Computed values

harmonic transition-state theory on r²SCAN+rVV10//rev-vdW-DF2 gives the reaction Ni(CH2CHCH2)2* → Ni(CH2CHCH2)(CH2CHCH)* + H* on Si-terminated NiSi2(111) (remark: the same calculation in rev-vdW-DF2 missed its lab check on barriers) a log10(k_1/s⁻¹), forward step, T = 200 °C of 0.0, a log10(k_1/s⁻¹), forward step, T = 300 °C of 2.3, a log10(k_1/s⁻¹), forward step, T = 400 °C of 3.9, a log10 k_b (s⁻¹ per site, unit coverages) at 300 °C of 1.6 and a log10 of the reactive sticking probability at 300 °C of 0.0.